Simulation summary

[r2SCAN ΔSCF on r2SCAN+rVV10 geometries] bare InP(110) surface, Si atom (bonded to 2 N and 2 C) of intact adsorbed SiMe2(NMe2)2, θ = 0.68 nm⁻² (remark: its lab check passed, but had no case like this): Si 2p3/2 BE (vs. E_vac of the adsorbate-free surface, one-point calibration to experiment) = 106.26 eV
[PBEsol ΔSCF on r2SCAN+rVV10 geometries] clean C54-TiSi2(001) slab, surface Si atom (bonded to 2 Si and 4 Ti, and to Si of the adsorbate; 0.1 Å above the adsorbate-free surface's top heavy atom) beside reacted SiMe3F (split into C3H9Si (on Si and Ti) and F (on Ti)), θ = 0.64 nm⁻² (remark: its lab check passed, but had no case like this; the thin slab distorts; the surface is metastable, as it has a lower form; other products may be lower): Si 2p3/2 binding energy (referenced to the Fermi level, calibrated to one measured line) = 99.26 eV, Si 2p3/2 CLS relative to the substrate component = 0.10 eV